Calculated properties

Crystal; Symmetry; Case; Functional; Remark; Change in fault energy per 1% of sites, estimated for a dilute random solid solution [mJ/m²]
Ir; Fm-3m; Nb substituting for Ir at the (111) coherent twin boundary; DFT-r2SCAN; "this method missed its lab check; the reference site may not be converged"; -10.8
Zr; P63/mmc; Be on Zr's site at the I2 stacking fault on (0001); DFT-r2SCAN; this method missed its lab check; -10.1
Al; Fm-3m; P_Al at the ISF on the (111) plane; r²SCAN (VASP); this method missed its lab check; -7.8
Au; Fm-3m; Ni_Au at the ISF on the (111) plane; DFT-r2SCAN; this method missed its lab check; 2.7
Cu; Fm-3m; Co substituting for Cu at the (111) coherent twin boundary; DFT-r2SCAN; "this method missed its lab check; an electronic state is unsure"; 3.4
Os; P63/mmc; Zn solute atom at an Os lattice site near the I2 SF on (0001); DFT-r2SCAN; "this method missed its lab check; the reference site may not be converged"; -31.8
Rh; Fm-3m; Be substituting for Rh at the (111) coherent twin boundary; DFT-r2SCAN; this method missed its lab check; -6.4
Ru; P63/mmc; In solute atom at an Ru lattice site near the I2 SF on (0001); DFT-r2SCAN; "this method missed its lab check; the reference site may not be converged"; -42.0
Ag; Fm-3m; W substituting for Ag at the (111) coherent twin boundary; DFT-r2SCAN; this method missed its lab check; 1.2
Ti; P63/mmc; Bi solute atom at an Ti lattice site near the I2 SF on (0001); DFT-r2SCAN; this method missed its lab check; -41.8